{"compound": "a-SiO2 at a surface coverage of 4.1 OH/nm²", "system": "reaction O-H* + O-Ti(C5H5)(NMe2)2* → (O)2Ti(C5H5)(NMe2)* + HNMe2 (later ligand exchange; following O-H* + TiCp(NMe2)3 → O-Ti(C5H5)(NMe2)2* + HNMe2; the grafted Ti is bonded to one O of the surface), A_cell = 1.45 nm²", "method": "r2SCAN+rVV10", "remark": "one patch of a glass that a learned potential made", "change in slab dipole per cell along the outward normal from before to after the step, once any volatile product has left [e Å]": 0.24}
{"compound": "(2×1)-reconstructed diamond(100), dimer atoms each terminated by one H", "system": "etch step (*C)2(*CH)CH + CH3(g) → (*C)2(*CH)C• + CH4(g) (CH3• taking H), A_cell = 1.01 nm²", "method": "r2SCAN+rVV10", "dipole change Δμ per cell along the outward surface normal (TS minus starting surface) [e Å]": -0.09, "dipole moment change Δμz per cell (z pointing out of the surface, after minus before the step, any volatile product removed) [e Å]": -0.08}
{"compound": "β-Si3N4(10-10) with 4.5 NH2 and 4.5 NH per nm²", "system": "etch step (*N)3SiF + HF(g) + NH3(g) → (*N)2SiF2 + *NH + NH3(g) (HF breaking the Si-N back bond, with NH3 as the proton's relay), 1.32 nm² cell", "method": "r2SCAN+rVV10", "dipole moment change Δμz per cell (z pointing out of the surface, after minus before the step, any volatile product removed) [e Å]": 0.01}
{"compound": "H:Si(001)-2×1", "system": "neutral Ga atom on Si's site, A_cell = 2.36 nm²", "method": "r2SCAN+rVV10", "change in the cell's outward dipole (with Ga in the top atomic layer, from the slab with Ga in the ninth atomic layer) [e Å]": -0.33, "change in the cell's outward dipole (with Ga in the third atomic layer (between the dimer rows), from the slab with Ga in the ninth atomic layer) [e Å]": -0.32, "change in the cell's outward dipole (with Ga in the third atomic layer (under a dimer row), from the slab with Ga in the ninth atomic layer) [e Å]": -0.34, "change in the cell's outward dipole (with Ga in the fourth atomic layer (under a dimer row), from the slab with Ga in the ninth atomic layer) [e Å]": -0.26, "change in the cell's outward dipole (with Ga in the sixth atomic layer, from the slab with Ga in the ninth atomic layer) [e Å]": -0.15, "change in the cell's outward dipole (with Ga in the top atomic layer, without that site's H, from the slab with Ga in the ninth atomic layer) [e Å]": 0.03}
{"compound": "amorphous Si2N2O surface with 1.7 NH2/nm², 3.4 OH/nm² and 3.4 NH/nm²", "system": "etch step (*N)(*O)2SiF + HF(g) → (*N)(*O)SiF2 + *OH (HF breaking the Si-O back bond, with a neighbouring group of the surface as the proton's relay), Si bound before reaction to one F (1.59 Å), two O (1.62 and 1.62 Å) and one N (1.70 Å), of which the 1.62 Å bond breaks, 1.18 nm² in-plane cell", "method": "r2SCAN+rVV10", "remark": "its edge-sharing tetrahedra may be unusually reactive; one patch of a glass that a learned potential made; one site of one small amorphous model; the surface is metastable, as it has a lower form", "outward dipole moment of the cell with the products adsorbed, relative to the unreacted surface [e Å]": 0.07}
{"compound": "hydroxylated β-Ga2O3(010) slab with a terminal OH density of 5.8 nm⁻² and a bridging OH density of 5.8 nm⁻²", "system": "etch step *Ga + *OH + HBr(g) → *Ga-Br + H2O(g) (HBr turning OH into H2O), A_cell = 1.37 nm²", "method": "r2SCAN+rVV10", "dipole moment change Δμz per cell (z pointing out of the surface, after minus before the step, any volatile product removed) [e Å]": -0.32}
{"compound": "H/Si(110) at a coverage of one H on every top-layer Si atom", "system": "etch step (*Si)SiCl3 → *SiCl + SiCl2(g) (SiCl2 leaving; once the site has reacted with 2 HCl), A_cell = 1.25 nm²", "method": "r2SCAN+rVV10", "remark": "other bonds change too", "dipole change Δμ per cell along the outward surface normal (TS minus starting surface) [e Å]": 0.22, "Hirshfeld charge on the reacting Cl atom at the transition state [e]": 0.03}
{"compound": "bare GaN(10-10)", "system": "reaction Si2Cl6 → SiCl3* + SiCl3* (dissociative adsorption; SiCl3 = trichlorosilyl), A_cell = 0.99 nm²", "method": "r2SCAN+rVV10", "change in slab dipole per cell along the outward normal from before to after the step, once any volatile product has left [e Å]": -0.07}
{"compound": "H/Ge(111) at a coverage of one H on every top-layer Ge atom", "system": "etch step F2(g) → F (on a further Ge) + F (on a further Ge), with the surface's Ge-H parted, and Ge-H and H-F formed (the first reaction of F2 near the Ge-Ge back bond of (*Ge)GeF3; once the site has reacted with 2 HF), A_cell = 1.25 nm²", "method": "r2SCAN+rVV10", "outward dipole moment of the cell with the products adsorbed, relative to the unreacted surface [e Å]": -0.02}
{"compound": "H-covered diamond(111)", "system": "neutral P atom on C's site, 0.88 nm² cell", "method": "r2SCAN+rVV10", "remark": "a carrier lies partly on the slab's underside; a state is metallic, and so sensitive to the k-mesh", "change in the cell's outward dipole (with P in the second atomic layer, from the slab with P in the eighth atomic layer) [e Å]": -0.41, "change in the cell's outward dipole (with P in the third atomic layer, from the slab with P in the eighth atomic layer) [e Å]": -0.21, "change in the cell's outward dipole (with P in the fourth atomic layer, from the slab with P in the eighth atomic layer) [e Å]": -0.18}
{"compound": "chlorinated α-Al2O3(0001) bearing 5.1 nm⁻² terminal Cl and 5.1 nm⁻² bridging OH", "system": "reaction O-H* + TiCl4 → O-TiCl3* + HCl (first ligand exchange), A_cell = 1.37 nm²", "method": "r2SCAN+rVV10", "change in slab dipole per cell along the outward normal from before to after the step, once any volatile product has left [e Å]": 0.27}
{"compound": "clean bixbyite In2O3(111) surface", "system": "etch step Cl2(g) → Cl (on 1 In and 1 O) + Cl (on 2 In), with the surface's In-O parted (Cl2 breaking its Cl-Cl bond), A_cell = 1.78 nm²", "method": "r2SCAN+rVV10", "outward dipole moment of the cell with the products adsorbed, relative to the unreacted surface [e Å]": -0.10}
{"compound": "clean Si0.5Ge0.5(100)-p(2×2) with buckled dimers", "system": "etch step ClF3(g) → ClF (near the surface, with no covalent bond to it) + F (on 1 Ge) + F (on 1 Si) (ClF3 breaking its Cl-F bond), A_cell = 1.22 nm²", "method": "r2SCAN+rVV10", "remark": "a lower product lies off this path; one random arrangement of the alloy", "outward dipole moment of the cell with the products adsorbed, relative to the unreacted surface [e Å]": -0.46}
{"compound": "H-covered Si(001)-2×1", "system": "neutral Sb atom on Si's site, 2.36 nm² cell", "method": "r2SCAN+rVV10", "change in the cell's outward dipole (with Sb in the second atomic layer, from the slab with Sb in the ninth atomic layer) [e Å]": 0.27, "change in the cell's outward dipole (with Sb in the top atomic layer, without that site's H, from the slab with Sb in the ninth atomic layer) [e Å]": 0.04}
{"compound": "hydroxylated MgO(111), with 13.1 bridging OH per nm²", "system": "etch step *Mg + *OH + HCl(g) + H2O(g) → *Mg-Cl + H2O(g) + H2O(g) (HCl turning OH into H2O, with H2O as the proton's relay), 0.91 nm² cell", "method": "r2SCAN+rVV10", "remark": "the saddle covers only a later part of the step; the saddle may be that of another motion", "dipole change Δμ per cell along the outward surface normal (TS minus starting surface) [e Å]": -1.26}
{"compound": "clean AlAs(110)", "system": "reaction Zn(C2H5)2(g) → ZnC2H5* + C2H5* (dissociative adsorption; ZnC2H5 goes to the As atom and C2H5 to the Al atom) at two bonded surface atoms (bare Al and bare As), 1.36 nm² cell", "method": "r2SCAN+rVV10", "Δμz (outward), adsorbed-product state minus pre-step surface [e Å]": 0.23}
{"compound": "4H-SiC(000-1), with one H on each top C atom", "system": "etch step F2(g) → F (on a further H) + F (on the site's neighbour Si), with the surface's C-Si and C-H parted, which frees HF (the first reaction of F2 near the C-Si back bond of (*Si)3CH), 0.98 nm² cell", "method": "r2SCAN+rVV10", "remark": "on the hexagonally stacked one of this polytype's two terraces; the path was followed in a higher electronic state", "outward dipole moment of the cell with the products adsorbed, relative to the unreacted surface [e Å]": -0.72}